At the LAK on r²SCAN geometries level, a Zn atom (bonded to 4 O; 3.82 Å from the defect) at an O vacancy holding one H (charge -1; as H on metal; the missing O was bonded to 1 Ga and 3 Zn; nearest metals Zn at 1.8 Å, Zn at 1.9 Å, Ga at 2.3 Å, Zn at 2.4 Å and Zn at 3.3 Å) in amorphous oxide of Ga and Zn in the atomic ratio 1:2 (remark: such values missed their lab check; a learned potential made the glass; metals trap two of the electrons, and in HSE06 such forms are almost never as stable as charge +1; includes a lasting rearrangement of the glass) shows a ⁶⁷Zn NQCC (C_Q) of 25.6 MHz.